Calculated properties

When 1T-TiS2 (P-3m1) (+1% uniaxial strain along [11-20]) is calculated with r²SCAN+D3(BJ), the mean lateral strain ε_lat is -0.190 %.